Computed values

- a-InGaZnO$_4$ obtained at a quenching rate of 270 K ps⁻¹, Zn atom (bonded to 4 O; 3.72 Å from the defect) at an O vacancy (charge 0; the missing O was bonded to 1 In, 1 Ga and 2 Zn; nearest metals Ga at 1.5 Å, In at 1.9 Å, Zn at 2.2 Å, Zn at 2.5 Å and In at 3.5 Å): LAK on r2SCAN geometries (remark: such values missed their lab check; a learned potential made the glass) ⁶⁷Zn NMR quadrupolar coupling parameter C_Q 25.2 MHz
- gas-phase reaction WFCl5 → WFCl4 + Cl: a collision-limit estimate on ωB97M-V//PBE0-D3(BJ) (remark: not checked against measurements) log10 of an upper bound on the high-pressure rate constant in s⁻¹ at 200 °C -3.8, log10 of an upper bound on the high-pressure rate constant in s⁻¹ at 300 °C -0.1, log10 of an upper bound on the high-pressure rate constant in s⁻¹ at 400 °C 2.5
- O vacancy with 2 added F atoms near the amorphous SiO$_2$/amorphous InGaZnO$_4$ interface, 3.3 Å into the amorphous InGaZnO4 from interface 1: HSE06 (remark: one site in one model; includes a wider rearrangement of the stack; a lower structure may be missing; not checked against measurements) energy of reaction for passivation, atoms referenced to F$_2$ molecules, Fermi energy at midgap of a-InGaZnO$_4$ (negative = exothermic) -4.27 eV, passivation reaction energy (negative if exothermic) from 2 HF, releasing H$_2$, Fermi level at mid-gap of amorphous InGaZnO$_4$ 1.54 eV
- N$_2$O on Ru(0001) precovered with 0.25 ML O in hcp sites, (2×2) cell, coverage 0.99 per nm², intact: vdW-DF2 (remark: at best metastable, as a reacted form is lower in r2SCAN+rVV10) shortest bond length between an N atom of the adsorbate and an Ru atom of the surface 2.14 Å